Simulation summary

With DFT-r2SCAN, we obtain for Ca3Zn3Te2O12 (space group Ia-3d) (at 300 K) an ω at 50% κph accumulation of 46 cm-1 and an ω at 90% κph accumulation of 106 cm-1.
With r2SCAN+rVV10, we obtain for tetragonal Ag2InGaTe4 (space group I-42m, no. 121) a density of states at the Fermi level with spin-orbit coupling of 0.003 per eV per atom.
Calculations on electrons in NbS2Br2 (space group P-1) with HSE06 + SOC yield a S at carrier concentration 1e+18 cm⁻³ and T = 300 K of -608 μV K⁻¹, a S at carrier concentration 1e+19 cm⁻³ and T = 300 K of -410 μV K⁻¹, a S at carrier concentration 1e+20 cm⁻³ and T = 300 K of -213 μV K⁻¹ and a S at carrier concentration 1e+21 cm⁻³ and T = 300 K of -51 μV K⁻¹.
With DFT-r2SCAN, we obtain for trigonal MgZn4S5 (space group P3m1, no. 156) a refractive index for light polarized perpendicular to the c axis of 2.244 and a refractive index for polarisation parallel to the c-axis of 2.241.
Calculations on Sn3GeSe4 (space group Pm) with r2SCAN+rVV10 and r2SCAN yield a mean longitudinal optical phonon energy of 22 meV.
With DFT-r2SCAN, we obtain for Co23B6 (space group Fm-3m) a vibrational Helmholtz energy A_vib at 50 K of 51 meV/atom, a vibrational Helmholtz energy A_vib at 100 K of 49 meV/atom, a vibrational Helmholtz energy A_vib at 200 K of 38 meV/atom, a vibrational Helmholtz energy A_vib at 298 K of 18 meV/atom, a vibrational Helmholtz energy A_vib at 600 K of -82 meV/atom and a vibrational Helmholtz energy A_vib at 1000 K of -273 meV/atom.
Calculations on tetragonal GaP (space group P4_2/mnm, no. 136) with DFT-r2SCAN yield a Ga-projected mean phonon frequency of 177 cm-1 and a P-projected mean phonon frequency of 312 cm-1.
Calculations on Cu2MgSnSe4 (space group I-42m) (at 300 K) with DFT-r2SCAN yield a lattice component of thermal conductivity (κl) of 4.7 W/(m·K), an isotopically pure lattice thermal conductivity of 4.8 W/(m·K), a lattice thermal conductivity at a grain size of 100 nm of 2.0 W/(m·K), a lattice component of thermal diffusivity of 2.9 mm²/s, a constant-volume heat capacity of 1.64 MJ/(m³ K) and a heat-capacity-weighted phonon–phonon linewidth in per cent of frequency of 2.7.
With DFT-r2SCAN, we obtain for monoclinic Cs2S2O8 (space group P2_1/c, no. 14) a Cs-projected mean phonon frequency of 57 cm-1, a S-projected mean phonon frequency of 658 cm-1 and an O-projected mean phonon frequency of 484 cm-1.
With r2SCAN+U, we obtain for monoclinic Ni2Mn3O8 (space group C2/m, no. 12) a specific heat at constant volume at 298 K of 0.560 J/g·K.
With r2SCAN + SOC, we obtain for conduction electrons in monoclinic Ba2NbN3 (space group C2/c, no. 15) a peak τ-scaled power factor σS²/τ at 300 K of 5.6 ×10¹⁰ W/(m K² s), a peak τ-scaled power factor σS²/τ at 600 K of 12 ×10¹⁰ W/(m K² s) and a peak τ-scaled power factor σS²/τ at 900 K of 22 ×10¹⁰ W/(m K² s).
With DFT-r2SCAN, we obtain for tetragonal YBiCu2O2S2 (space group P4mm, no. 99) a Fröhlich polaron constant α of conduction electrons of 0.997, an electron polaron binding energy of 37 meV, an effective mass of the electron polaron of 0.35 m_e and a mean longitudinal optical phonon energy of 36 meV.
Calculations on La2PtAuAl6 (space group P4mm) with DFT-r2SCAN yield a median phonon energy weighted by contribution to the resistivity at 77 K of 12 meV.
Calculations on monoclinic Ti6O11(OH)2 (space group C2/m, no. 12) with DFT-r2SCAN yield a highest phonon frequency ω_max of 3596 cm-1, a highest longitudinal-optic mode frequency at the Brillouin zone centre of 3595 cm-1, a phonon band center of 512 cm-1, a Debye temperature from the first moment of the phonon density of states of 982 K, a maximum phonon gap width Δω_max of 2500 cm-1 and a zero-point vibrational energy of 95.2 meV/atom.
With r2SCAN+rVV10, we obtain for monoclinic LaBiSe3 (space group P2_1/m, no. 11) an rms displacement of Se along the a axis at 298 K of 0.107 angstrom, an RMS atomic displacement (Se, b axis, 298 K) of 0.098 angstrom and an rms vibrational amplitude of selenium in the c direction at 298 K of 0.108 angstrom.
With DFT-r2SCAN, we obtain for monoclinic Mg2MoO4(SeO3) (space group P2_1, no. 4) a Mg-projected mean phonon frequency of 309 cm-1, a Mo-projected mean phonon frequency of 296 cm-1, a Se-projected mean phonon frequency of 257 cm-1 and an O-projected mean phonon frequency of 447 cm-1.